Computed values

Task: estimate the r2SCAN meta-GGA result for Na₂CeUS₄ (space group P2/m, No. 10).
Answer: opposite-spin valence band edge below the VBM 2.76 eV and energy separation between the spin-up and spin-down conduction band minima 0.41 eV

Q: What does r2SCAN+rVV10 give for Sr₂PdP (space group P2₁/m, No. 11)?
A: The ρλ along the worst axis is 84.8 ×10⁻¹⁶ Ω m² and the current spin polarization is -8 %.